Formula & System & Method & Remark & ZPE(separated products) − ZPE(separated reactants) [eV] \\
\hline
bare ($\bar{1}$11) surface of monoclinic ZrO$_2$ & etch step *Zr + *OH + HCl(g) → *Zr-Cl + H2O(g) (HCl turning OH into H2O; once the site has reacted with 1 HCl), in-plane supercell area: 1.33 nm2 & r2SCAN+rVV10 & other bonds change too & 0.04 \\